{"formula": "Fe(OH)3", "sg": "R3c", "xc": "r2SCAN+U+rVV10", "magnetization M [μ_B/atom]": 0.00}
{"formula": "Tl3Mo2F9", "sg": "R3m", "xc": "r2SCAN+U", "magnetization M [μ_B/atom]": 0.00}
{"formula": "Pb₃BeO₄", "sg": "P-3", "xc": "HSE", "magnetization M [μ_B/atom]": 0.00}
{"formula": "Cs₄V₃F₁₀", "sg": "C2/m", "xc": "r2SCAN+U", "magnetization M [μ_B/atom]": 0.00}
{"formula": "HfO₂", "sg": "P4/nmm", "xc": "HSE", "magnetization M [μ_B/atom]": 0.00}
{"formula": "SnTc₂O₆", "sg": "C2/m", "xc": "r²SCAN", "magnetization M [μ_B/atom]": 0.00}
{"formula": "Sc₄Os₇Ge₆", "sg": "Im-3m", "xc": "GGA-PBE", "magnetization M [μ_B/atom]": 0.00}
{"formula": "HoRhGa₂", "sg": "Cmcm", "xc": "GGA-PBE", "remark": "4f moments left out", "magnetization M [μ_B/atom]": 0.00}
{"formula": "L10 PtZn", "sg": "P4/mmm", "xc": "r²SCAN", "magnetization M [μ_B/atom]": 0.00}
{"formula": "Gd₂CdS₄", "sg": "Fd-3m", "xc": "GGA-PBE", "magnetization M [μ_B/atom]": 0.00}
{"formula": "CaNiGe", "sg": "Pnma", "xc": "GGA-PBE", "magnetization M [μ_B/atom]": 0.00}
{"formula": "SrMgAg2", "sg": "Fm-3m", "xc": "GGA-PBE", "magnetization M [μ_B/atom]": 0.00}
{"formula": "Tm₂In", "sg": "I4/mmm", "xc": "r²SCAN", "remark": "4f moments left out; the magnetic order is undecided", "magnetization M [μ_B/atom]": 0.00}
{"formula": "Ti3Pd3GeP2", "sg": "P-62m", "xc": "r²SCAN", "magnetization M [μ_B/atom]": 0.00}
{"formula": "CrS3", "sg": "Pnnm", "xc": "r²SCAN", "magnetization M [μ_B/atom]": 0.00}
{"formula": "ordered PdIn₀.₅Ga₀.₅", "sg": "P2₁", "xc": "r²SCAN", "magnetization M [μ_B/atom]": 0.00}
{"formula": "Ta₃VO₆", "sg": "R-3", "xc": "GGA-PBE", "magnetization M [μ_B/atom]": 0.10}
{"formula": "LaMn2Ir4Si2", "sg": "I4/mmm", "xc": "r²SCAN", "magnetization M [μ_B/atom]": 0.00}
{"formula": "double perovskite Ba₂CaMoO₆", "xc": "r²SCAN", "magnetization M [μ_B/atom]": 0.00}
{"formula": "AcBeGa", "sg": "P63/mmc", "xc": "r²SCAN", "magnetization M [μ_B/atom]": 0.12}
{"formula": "SrAlSiH", "sg": "P-3m1", "xc": "r2SCANh", "magnetization M [μ_B/atom]": 0.00}
{"formula": "CrOCl", "sg": "Pmmn", "xc": "r²SCAN", "remark": "the magnetic order is undecided", "magnetization M [μ_B/atom]": 1.00}
{"formula": "Pb₂VO₃F₂", "sg": "I4mm", "xc": "r2SCAN+rVV10", "magnetization M [μ_B/atom]": 0.00}
{"formula": "TiMnFeSi", "sg": "F-43m", "xc": "r²SCAN", "magnetization M [μ_B/atom]": 0.25}
{"formula": "ScPtGa", "sg": "P-62m", "xc": "r²SCAN", "magnetization M [μ_B/atom]": 0.00}
{"formula": "BaSr2Te4", "sg": "Immm", "xc": "r2SCAN+rVV10", "magnetization M [μ_B/atom]": 0.00}
{"formula": "Mn₃FeTe₄", "sg": "I-42m", "xc": "r2SCAN+rVV10", "remark": "the magnetic order is undecided", "magnetization M [μ_B/atom]": 0.12}
{"formula": "Y₄Mg₂Se₃S₅", "sg": "R3m", "xc": "r²SCAN", "magnetization M [μ_B/atom]": 0.00}
{"formula": "FeO₂", "sg": "Pa-3", "xc": "r2SCAN+U", "remark": "the magnetic order is undecided", "magnetization M [μ_B/atom]": 0.00}
{"formula": "Sr₂NF", "sg": "Fd-3m", "xc": "r²SCAN", "magnetization M [μ_B/atom]": 0.00}
{"formula": "Ta₂Fe₃Co₃", "sg": "P-4m2", "xc": "r²SCAN", "magnetization M [μ_B/atom]": 1.55}
{"formula": "MgH2", "sg": "P4/nmm", "xc": "r²SCAN", "magnetization M [μ_B/atom]": 0.00}